{"formula": "BaSrVO4", "sg": "P4/nmm, tetragonal", "xc": "r²SCAN+U", "total magnetic moment per atom [μB per atom]": 0.00}
{"formula": "RbInSe2", "sg": "I4/mcm, tetragonal", "xc": "r²SCAN", "total magnetic moment per atom [μB per atom]": 0.00}
{"formula": "MnF2", "sg": "Fm-3m, cubic", "xc": "r²SCAN+U+rVV10", "total magnetic moment per atom [μB per atom]": 0.00}
{"formula": "BeCl2", "sg": "I-43m, cubic", "xc": "r²SCAN0", "total magnetic moment per atom [μB per atom]": 0.00}
{"formula": "ZnMnF4", "sg": "P2/c", "xc": "r²SCAN+U", "total magnetic moment per atom [μB per atom]": 0.00}
{"formula": "Li2AgF6", "sg": "C2/m, monoclinic", "xc": "r²SCAN", "total magnetic moment per atom [μB per atom]": 0.00}
{"formula": "Na2NiS2", "sg": "Cmc21", "xc": "r²SCAN+rVV10", "total magnetic moment per atom [μB per atom]": 0.00}
{"formula": "NiPdS2", "sg": "Pm", "xc": "GGA-PBE", "total magnetic moment per atom [μB per atom]": 0.00}
{"formula": "TlMgCl3", "sg": "Pm-3m", "xc": "r²SCAN", "total magnetic moment per atom [μB per atom]": 0.00}
{"formula": "Sr3NiTaO7", "sg": "Cmcm, orthorhombic", "xc": "r²SCAN+U", "remark": "the magnetic order is undecided", "total magnetic moment per atom [μB per atom]": 0.00}
{"formula": "Cs3Au3SbAs", "sg": "R3m", "xc": "r²SCAN+rVV10", "total magnetic moment per atom [μB per atom]": 0.00}
{"formula": "CsAg2I3", "sg": "Cmcm", "xc": "r²SCAN+rVV10", "total magnetic moment per atom [μB per atom]": 0.00}
{"formula": "CsInO2", "sg": "R-3m, rhombohedral", "xc": "r²SCAN+rVV10", "total magnetic moment per atom [μB per atom]": 0.00}
{"formula": "CrMn", "sg": "P4/nmm, tetragonal", "xc": "r²SCAN", "total magnetic moment per atom [μB per atom]": 0.00}
{"formula": "ZnCo4O8", "sg": "F-43m, cubic", "xc": "r²SCAN", "total magnetic moment per atom [μB per atom]": 0.15}
{"formula": "LiCrVO3", "sg": "Imm2, orthorhombic", "xc": "r²SCAN", "total magnetic moment per atom [μB per atom]": 0.08}